Calculated properties

With ωB97X-D3(BJ), we obtain for gaseous W(CO)(N2) (name: carbonyl(dinitrogen)tungsten) (remark: a ground state's spin is unsure) a W–C separation of 2.007 Å, a centre-to-ligand W–N distance of 2.116 Å and an angle C-W-N of 180 deg. With harmonic transition-state theory on RPBE//rev-vdW-DF2, we obtain for the elementary step BH2OH* + * → BH2* + OH* on Mo(111) a log10(kf/s⁻¹) at 200 °C of 10.7, a log10(kf/s⁻¹) at 300 °C of 11.1, a log10(kf/s⁻¹) at 400 °C of 11.5, a common logarithm of the rate constant of the back reaction in s⁻¹ per site, at 300 °C and unit coverages of 5.8 and a reactive sticking coefficient at 300 °C (log10) of 0.0. Calculations on the (N(C) + H(i)) complex in 4H-SiC (space group #186) (4H polytype, charge +1, spin 1/2, on the quasi-cubic site of C, about Cs symmetry, nucleus: H with 3 Si at 1.92 to 2.00 Å and 3 C at 2.06 to 2.12 Å, part of the defect and with the most spin) with DD-PBE0 on HSE06 geometries (remark: this charge is never the stable one) yield a ¹H isotropic hyperfine coupling constant of 959 MHz, an axial component b of the ¹H hyperfine tensor (with A∥ = a + 2b) of 2.46 MHz and a net unpaired spin inside the atomic Voronoi polyhedron of 0.442 electrons. With transition-state theory on PBEsol, we obtain for a single Cu adatom at a close-packed step of Ta(110) (remark: the same calculation in r2SCAN+rVV10 missed its lab check on barriers; the prefactor is assumed, and may be tenfold off) an exchange rate per path for step descent at 25 °C of 3.3e-05 s⁻¹, an exchange rate per path for step descent at 100 °C of 0.072 s⁻¹, an exchange rate per path for step descent at 250 °C of 460 s⁻¹ and an exchange rate per path for step descent at 400 °C of 59000 s⁻¹.